DFT results

Ca₄Au₃Sb (I4/mmm, tetragonal), Ag_{Au} defect (14-fold site), 1/12 substitution
functional: r2SCAN
substitution energy: 0.93 eV